SiH2F* → SiHF* + H* on Ir(211) by RPBE//rev-vdW-DF2 (remark: a pose with a barely broken bond is lower; the saddle is mainly another motion than the bond's breaking) → activation barrier from the adsorbed reactant 0.11 eV
gaseous Fe(CO)2(SMe2), name: dicarbonyl(dimethyl sulfide)iron by ωB97M-V//ωB97X-D3(BJ) (remark: not checked against measurements; a ground state's spin is unsure; spin-contaminated) → adiabatic electron affinity 0.58 eV
amorphous phase of In-Ga-Zn-O with 1:2:1 cation stoichiometry, Zn atom (bonded to 4 O; to 5 O without the defect; 2.58 Å from the defect) at an O vacancy holding one H (charge -1; as H on metal; the missing O was bonded to 1 In, 2 Ga and 1 Zn; nearest metals Ga at 1.6 Å, In at 1.8 Å, Ga at 2.1 Å, Zn at 2.6 Å and Zn at 3.6 Å) by HSE06 on r2SCAN geometries (remark: such values missed their lab check; a learned potential made the glass; metals trap two of the electrons, and in HSE06 such forms are almost never as stable as charge +1) → quadrupole coupling C_Q of ⁶⁷Zn 24.9 MHz
the sublimation Al3(NMe2)3H6(s) → Al3(NMe2)3H6(g), molecular crystal, space group P21/c, 4 formula units per primitive cell by r2SCAN-D4//rev-vdW-DF2 (remark: the same calculation in rev-vdW-DF2 missed its lab check on differences between like compounds) → static sublimation energy (no vibrations) 92.7 kJ/mol, sublimation enthalpy at 298 K 89.0 kJ/mol, D4 dispersion part of the static sublimation energy 50.8 kJ/mol
amorphous InGaZnO4 (cooled at 3 K/ps), O atom (bonded to 1 In and 2 Ga; 3.04 Å from the defect) at an O vacancy (charge 0; the missing O was bonded to 3 In and 1 Zn; nearest metals In at 1.4 Å, In at 2.0 Å, In at 2.7 Å, Zn at 2.7 Å and Ga at 3.1 Å) by LAK on r2SCAN geometries (remark: such values missed their lab check; a learned potential made the glass; it may ionize in a larger cell) → quadrupole coupling C_Q of ¹⁷O 5.38 MHz
isolated neutral V–Cr diatomic system, lowest-energy electronic solution found, vs. two non-interacting atoms by scalar-relativistic LDA (remark: not checked against measurements) → interaction energy (1.1 Å apart) 21.57 eV, interaction energy (1.2 Å apart) 8.487 eV, interaction energy (1.3 Å apart) 1.221 eV, interaction energy (1.4 Å apart) -2.360 eV, interaction energy (1.5 Å apart) -3.726 eV, interaction energy (1.6 Å apart) -4.026 eV
isolated neutral Ar–Bi diatomic system, head-on approach along the lowest potential curve found, at the stated c.m. energy by scalar-relativistic r2SCAN (remark: not checked against measurements; lacks spin-orbit coupling, which matters here) → distance of closest approach (at 1 eV) 2.683 Å, distance of closest approach (at 3 eV) 2.241 Å, distance of closest approach (at 10 eV) 1.824 Å, distance of closest approach (at 30 eV) 1.509 Å, distance of closest approach (at 100 eV) 1.176 Å
B3 aluminum antimonide, substitutional boron impurity at the aluminum site (B_Al), Δμ_i = 0 for all elements, relative to the elemental phases by rev-vdW-DF2 with HSE06 band edges (remark: not checked against measurements) → formation energy with Fermi level in mid gap 1.85 eV, most stable charge with Fermi level in mid gap 0.00 e
non-crystalline SiO2 with 4.1 surface OH per nm², reaction O-H* + O-SiHCl2* → (O)2SiHCl* + HCl (later ligand exchange; following O-H* + SiHCl3 → O-SiHCl2* + HCl; the grafted Si is bonded to one O of the surface), 1.45 nm² simulation cell by transition-state theory on HSE06-D3(BJ)//r2SCAN+rVV10 (remark: r2SCAN+rVV10 missed its lab check on barriers; one patch of a glass that a learned potential made) → log10 of the rate constant of crossing the barrier in s⁻¹ (100 °C) -3.4, log10 of the rate constant of crossing the barrier in s⁻¹ (200 °C) -0.3, log10 of the rate constant of crossing the barrier in s⁻¹ (300 °C) 1.8, log10 of the rate constant of crossing the barrier in s⁻¹ (400 °C) 3.2
HZO (No. 2), substitutional tantalum impurity at the zirconium site (Ta_Zr), alloy with an ordered atomic arrangement by DD-RSH-CAM (remark: spin-orbit coupling matters here, and is left out; less sure for a partly filled d or f shell; this method missed its lab check) → transition level above valence band (+1/0) 5.24 eV, transition level below conduction band (+1/0) 1.28 eV, transition level above valence band (0/-1) 5.81 eV, transition level below conduction band (0/-1) 0.70 eV
bare Cu(111), reaction [C2H3O2]* + AlMe2(OiPr) → Me* + [C2H3O2]AlMe(OiPr)* (AlMe2(OiPr) = isopropoxodimethylaluminium) at a full inhibitor layer of acetic acid (bound by AcOH → C2H3O2* + ½ H2; 6.7 per nm²), less one molecule per cell,, 1.48 nm² cell, gas at 10 Pa by transition-state theory on optB88-vdW//r2SCAN+rVV10 (remark: not checked against measurements; the product can fall back, so it assumes a further step that takes 1 s; with estimated vibrations) → log10 of the net rate per site in s⁻¹, ignoring competing reactions (150 °C) 4.3, log10 of the net rate per site in s⁻¹, ignoring competing reactions (250 °C) 3.9, log10 of the net rate per site in s⁻¹, ignoring competing reactions (350 °C) 2.2
the gas-phase reaction Hf(CH3)2Cp2 + Si(OH)2(OSiH3)2 → Hf(OSi(OH)(OSiH3)2)(CH3)Cp2 + CH4, second reactant: a molecular model of a geminal silanol; surface modeled: silica by ωB97M-V//ωB97X-D3(BJ) (remark: not checked against measurements) → reaction enthalpy at 298 K -206.6 kJ/mol, Gibbs energy of reaction at 100 °C and 1 bar -178.4 kJ/mol, Gibbs energy of reaction at 200 °C and 1 bar -169.9 kJ/mol, Gibbs energy of reaction at 300 °C and 1 bar -161.1 kJ/mol, Gibbs energy of reaction at 400 °C and 1 bar -152.0 kJ/mol
beta-Ga2O3 (C2/m), Sb on Ga's site, octahedral Ga site, charge +2, no free-carrier scattering, 1e20 defects/cm³, 300 K, relaxation-time approximation by r2SCAN + T-matrix and Boltzmann transport (remark: this method missed its lab check on dopants that give free carriers; the defect's scattering is probably a little low) → phonon frequency (below which 50% of the heat is carried) 2.2 THz, phonon mean free path (below which 50% of the heat is carried) 83 nm
bare Ru(0001), F atom (bonded to W, and to Ru of the surface; F-W 1.99 Å, F-surface Ru 2.25 Å; one of 3 alike) of intact adsorbed WF6, coverage 0.99 per nm² by r2SCAN+rVV10 → height above the adsorbate-free surface's top heavy atom 2.2 Å
reaction Pt(CH2)(CH3)(cod)* → Pt(CH3)(cod)* + CH2* on Si-terminated PtSi(011) (axes b < a < c), cod: 1,5-cyclooctadiene by optB88-vdW//rev-vdW-DF2 (remark: this method puts whole depositions too far uphill) → reaction energy (each species adsorbed separately) 0.21 eV
Al3Cu2 (No. 164) by RPBE (remark: not checked against measurements) → product ρλ of resistivity and mean free path (constant mean free path, along a) 12.2 ×10⁻¹⁶ Ω m², product ρλ of resistivity and mean free path (constant mean free path, along c) 13.4 ×10⁻¹⁶ Ω m², product ρλ of resistivity and mean free path (constant mean free path, averaged over directions) 12.6 ×10⁻¹⁶ Ω m²